We ran HSE06 ΔSCF on r²SCAN+rVV10 geometries on a C atom (bonded to 3 H and Al) of intact adsorbed AlMeCl2 on amorphous SiO2 surface with OH at an areal density of 4.1 nm⁻² (coverage 0.69 per nm²) (remark: its lab check passed, but had no case like this; one small patch, and a learned potential made the glass; the surface is metastable, as it has a lower form) and found that its core-level C 1s binding energy (from the vacuum level of the adsorbate-free surface, calibrated to one measured line) is 289.09 eV.
When the removal of one surface atom as SiH(g) on Si0.5Ge0.5(100)-(2×1), with one H on each dimer atom, after adsorbing 19.6 O per nm² (1.23 nm² cell) is calculated with RPBE//r²SCAN+rVV10 (remark: not checked against measurements; a rebuilt layer, which a real surface needn't reach; an upper bound; one random arrangement of the alloy), the removal energy (at the easiest site found, with any ligands taken from the surface) is 7.07 eV.
We ran rev-vdW-DF2 on the reaction Ru(dmpd)2(g) + 7 N2H4(g) → Ru(s) + 14 HCN(g) + 18 H2(g) (dmpd: 2,4-dimethylpentadienyl) (remark: this method missed its lab check, putting depositions too far uphill) and found that its electronic reaction energy is 17.64 eV, its reaction free energy with each gas at 1 bar (200 °C) is -3.25 eV, its reaction free energy with each gas at 1 bar (300 °C) is -6.60 eV and its reaction free energy with each gas at 1 bar (400 °C) is -10.00 eV.
When a Ga atom (with a share of the trapped electrons; neighbours O at 1.88, 1.90 and 1.95 Å; nearest metal Ga at 2.40 Å; 2.98 Å from the defect) at an O vacancy holding one H (charge -1; as H on metal; the missing O was bonded to 3 Ga; nearest metals Ga at 1.9 Å, Ga at 1.9 Å, Ga at 2.3 Å, Zn at 3.2 Å and Ga at 3.3 Å) in amorphous Ga-Zn mixed oxide with a molar Ga-to-Zn ratio of 2:1 is calculated with r²SCAN (remark: not checked against measurements; a learned potential made the glass; metals trap two of the electrons, and in HSE06 such forms are almost never as stable as charge +1; without the cell's charged background, about 0.2 eV higher per unit of positive charge; with the core hole its sign may differ), the initial-state Ga 1s binding-energy shift (relative to its element's mean in the defect-free film) is -0.13 eV and the initial-state Ga 1s binding-energy shift (relative to the same atom without the defect) is -0.15 eV.
We ran r²SCAN+rVV10 on a free-standing (110) slab of polar orthorhombic (Pca21) HfO2 with 8 cation layers (polar axis c, at +1.5% biaxial strain, bare) (remark: not checked against measurements) and found that its effective coordination number in cation layer 1 (counted from the surface, mean of both faces) is 5.2, its effective coordination number in cation layer 2 (counted from the surface, mean of both faces) is 6.6, its effective coordination number in cation layer 3 (counted from the surface, mean of both faces) is 6.8 and its effective coordination number in cation layer 4 (counted from the surface, mean of both faces) is 6.8.
When the gas-phase reaction SeMeBr → SeMe + Br is calculated with ωB97M-V//PBE0-D3(BJ), the bond dissociation enthalpy at 298 K is 203.1 kJ/mol, the Gibbs energy of reaction at 298 K and 1 bar is 169 kJ/mol, the Gibbs energy of reaction at 500 K and 1 bar is 145 kJ/mol and the Gibbs energy of reaction at 700 K and 1 bar is 122 kJ/mol.
When monoclinic (P21/c) Hf0.5Zr0.5O2 with Be on 9.38% of the cation sites and compensating vacancies on 4.69% of the O sites (stress-free, one quasi-random Zr15Hf14Be3O61 cell) is calculated with PBEsol, the mean static permittivity (at fixed strain) is 17.9, the lowest principal static permittivity (at fixed strain) is 15.7, the middle principal static permittivity (at fixed strain) is 18.5 and the highest principal static permittivity (at fixed strain) is 19.5.
We ran CCSD(T)-corrected RPA+rSE//r²SCAN+rVV10 on EtOH adsorbed on Si(111), with one H on each top Si atom (coverage 0.87 per nm², intact) (remark: not checked against measurements) and found that its adsorption energy (negative if bound) is -0.20 eV.